{"formula": "Ti3Ta2MoB4", "sg": "Amm2", "xc": "r2SCAN", "shear modulus G [GPa]": 178, "E [GPa]": 426}
{"formula": "Zn8Cd7PbSe8S8", "sg": "P1, No. 1", "xc": "r2SCAN", "heat of formation [eV atom⁻¹]": -0.75}
{"formula": "MgNa2SiO4", "sg": "Pc, No. 7", "xc": "r2SCAN", "single-particle level of the hole polaron measured from the VBM [eV]": 2.17, "STH binding energy [eV]": 0.83}
{"formula": "L12 Pd3Y", "sg": "Pm-3m, No. 221", "xc": "r2SCAN with the RPA's correction", "average E_f of a set of vacancies after RPA correction [eV]": 1.88}
{"formula": "AlZn2Ag2", "sg": "C2/c, No. 15", "xc": "r2SCAN", "net magnetization [μB per atom]": 0.00}
{"formula": "Ir4Mn", "sg": "I4/m, No. 87", "xc": "r2SCAN", "maximum magnetic moment on an individual atom [μ_B]": 3.54, "magnetization [T]": 0.00, "magnitude of the spin polarization at the Fermi level [%]": 0.00, "E(lowest non-FM order) − E(FM) [meV per magnetic atom]": -110}
{"formula": "TmTe5", "sg": "Cmcm, No. 63", "xc": "r2SCAN+rVV10", "calculated density [g/cm3]": 6.36, "energy relative to the most stable decomposition products [meV per atom]": 78, "density of states at the Fermi level [per eV per atom]": 0.27}
{"formula": "Ba2SrUO6", "sg": "Fm-3m", "xc": "r2SCAN", "V/N [A^3/atom]": 17.7}
{"formula": "Al4Au5", "sg": "Immm, No. 71", "xc": "r2SCAN", "net magnetization [μB per atom]": 0.00}
{"formula": "Ca3PbSe4", "sg": "Pmmm", "xc": "r2SCAN", "calculated density [g/cm3]": 4.92, "energy relative to the most stable decomposition products [meV per atom]": 15, "E_coh per atom [eV atom⁻¹]": 4.29}
{"formula": "Pd3Ca2Li", "sg": "R-3m, No. 166", "xc": "r2SCAN", "calculated density [g/cm3]": 6.04, "energy relative to the most stable decomposition products [meV per atom]": -10, "E_coh per atom [eV atom⁻¹]": 3.65, "density of states at the Fermi level [per eV per atom]": 0.38}
{"formula": "Au16PdY15", "sg": "Fm-3m, No. 225", "xc": "r2SCAN", "calculated density [g/cm3]": 10.51, "energy relative to the most stable decomposition products [meV per atom]": 63, "E_coh per atom [eV atom⁻¹]": 4.66, "density of states at the Fermi level [per eV per atom]": 0.67}
{"formula": "wurtzite indium antimonide", "case": "(10-10) slab", "xc": "r2SCAN+rVV10", "E_vac − E_VBM [eV]": 4.73, "observed": "InSb (F-43m): ionisation energy = 4.8 eV (photoemission threshold)"}
{"formula": "In2TeSe2", "sg": "R-3m", "xc": "r2SCAN+rVV10", "net magnetization [μB per atom]": 0.00}
{"formula": "RuCo", "sg": "Pmma, No. 51", "case": "(111) slab", "xc": "r2SCAN", "electron work function [eV]": 4.86}
{"formula": "Sr7In3O2", "sg": "Cmmm", "xc": "r2SCAN", "V/N [A^3/atom]": 28.6}